When Pm-3m AuZn(110) on Im-3 CoSb3(110) is calculated with r2SCAN+rVV10 with HSE06 band edges (remark: this method failed a lab check: a barrier's change between two metals on one substrate), the φBn is 0.667 eV and the φBp is 0.127 eV.
When Fm-3m HfN(100) on I-4 ZnAl2Se4(001) is calculated with r2SCAN+rVV10 with HSE06 band edges (remark: this method failed a lab check: a barrier's change between two metals on one substrate), the φBn is 0.805 eV and the φBp is 2.42 eV.